Computed values

According to EV93, In$_{2}$Si$_{2}$O$_{7}$ (indium pyrosilicate) in P2$_{1}$/m has a calculated band gap of 2.9 eV.
According to DFT-HSE06, SnS in P21/m (on the lattice of SnSe) has an electron effective mass of 0.23 electron masses. Experimentally, unstrained SnS (Pnma) has an electron mass of 0.45 m_e (density-of-states, approximate).
According to vdW-DF3-opt1, Se$_{2}$F in C2/m has a Poisson's ratio (Hill average) of 0.307.
According to r²SCAN+D3(BJ), C$_{3}$HClO$_{3}$ in P2$_{1}$/c has an electron effective mass of 4.16 electron masses.
According to DFT-r2SCAN, Ca$_{3}$MgZn$_{3}$ in Imm2 has a formation energy of -0.2 eV per atom.
According to DFT-r2SCAN, Ti$_{3}$VFe$_{4}$ in P4/mmm (remark: doubtful: it includes the strain energy of another functional's geometry) has a formation energy of -0.1 eV per atom.
At the DFT-PBEsol level, MnVB6 in Cm shows a formation energy of -0.4 eV per atom.
At the rVV10 level, PdNb$_{2}$S$_{6}$ in C2/m (+2% [010] uniaxial strain) shows a volume of 20 Å³ per atom.
According to DFT-HSE06, Li$_{2}$MgI$_{4}$ in Cmmm has a volume of 31 Å³ per atom.
At the DFT-HSE06 level, PbHfS$_{3}$ in Pm$\bar{3}$m shows a calculated band gap of 1.4 eV.
According to DFT-r2SCAN, Sn$_{2}$Mg$_{3}$S$_{4}$Se in R3m has a formation energy of -1.0 eV per atom.
According to DFT-r2SCAN, BaNi$_{2}$Zn$_{3}$ in Cmcm (sheared by +1.12% between the [001] and [010] axes) has a mean distance to the nearest neighbour of 2.584 Å, a shortest distance from Zn to its first shell of neighbours of 2.447 Å and a longest distance from Zn to its first shell of neighbours of 2.810 Å.